DFT results

Compound	System	Method	Remark	Result
the gas-phase reaction Sn(OEt)4 → SnH(OEt)3 + MeCHO	-	PBE0-D3(BJ)	not checked against measurements	298 K reaction enthalpy 90.8 kJ/mol; entropy of reaction at 298 K and 1 bar 183 J/(mol K)
gas-phase reaction CH3CH2SH + SiF(OSiH3)3 → HF + Si(OSiH3)3(SCH2CH3)	second reactant: a molecular model of a fluoride; surface modeled: silica	ωB97M-V//ωB97X-D3(BJ)	not checked against measurements	ΔH$_r$(T = 298 K) 92.0 kJ/mol; ΔG$_{rxn}$ (100 °C, 1 bar) 107.2 kJ/mol; ΔG$_{rxn}$ (200 °C, 1 bar) 111.8 kJ/mol; ΔG$_{rxn}$ (300 °C, 1 bar) 116.5 kJ/mol; ΔG$_{rxn}$ (400 °C, 1 bar) 121.2 kJ/mol
gas-phase reaction Zr(MeCp)2Me(OMe) + H2O → Zr(MeCp)2(OH)(OMe) + CH4	-	CCSD(T)//PBE0-D3(BJ)	not checked against measurements	298 K reaction enthalpy -140.6 kJ/mol
the gas-phase protolysis Ni(CH2CHCH2)2 + CH3OH → Ni(CH2CHCH2)(CH3O) + CH3CHCH2	-	r2SCAN-D4//ωB97X-D3(BJ)	the same calculation in ωB97M-V missed its lab check on transition metals' reaction enthalpies	ΔH$_r$(T = 298 K) 65.5 kJ/mol
gas-phase reaction Sc(Me-amd)Cp2 → Sc(CH3NC(CH2)NCH3)Cp + CpH	Me-amd: N,N'-dimethylacetamidinate	r2SCAN-D4//PBE0-D3(BJ)	not checked against measurements	ΔH$_r$(T = 298 K) 298.0 kJ/mol
gas-phase reaction AlH2Me → AlH + CH4	-	ωB97M(2)//PBE0-D3(BJ)	not checked against measurements	298 K reaction enthalpy 107.8 kJ/mol
the gas-phase silylation ScCp2Cl + SiH4 → Sc(SiH3)Cp2 + HCl	-	PW6B95-D3(BJ)//ωB97X-D3(BJ)	not checked against measurements	ΔH$_r$(T = 298 K) 196.0 kJ/mol
gas-phase reaction InH2(OSiMe3) → InH + SiMe3(OH)	-	CCSD(T)//PBE0-D3(BJ)	not checked against measurements	298 K reaction enthalpy 50.0 kJ/mol
gas-phase ligand exchange Cu(Me-amd) + BH3 → CuH + BH2N(C(CH3)(NCH3))(CH3)	Me-amd: N,N'-dimethylacetamidinate	r2SCAN-D4//ωB97X-D3(BJ)	not checked against measurements	ΔH$_r$(T = 298 K) -105.7 kJ/mol
gas-phase reaction AlCpI2 → AlCp + I2	-	ωB97M(2)//PBE0-D3(BJ)	not checked against measurements	ΔH$_r$(T = 298 K) 298.8 kJ/mol
gas-phase reaction WOBr3 → WOBr2 + Br	-	PBE0-D3(BJ)	not checked against measurements; a ground state's spin is unsure	ΔH$_r$(T = 298 K) 304.1 kJ/mol; entropy of reaction at 298 K and 1 bar 129 J/(mol K)
gas-phase reaction MoOF2 → MoOF + F	-	r2SCAN-D4//PBE0-D3(BJ)	-	ΔH$_r$(T = 298 K) 544.6 kJ/mol